Formula  Symmetry  Functional  Arithmetic mean of the Voigt and Reuss shear moduli [GPa]  Hill Young's modulus EH [GPa]  Elastic tensor component C11 [GPa]  Elastic tensor component C12 [GPa]  Elastic tensor component C13 [GPa]  Elastic tensor component C33 [GPa]
RbKAg2Te2  P-3m1  MACE-MPA-0 (machine-learned potential)  11.99  30.20  63.11  29.19  7.25  18.51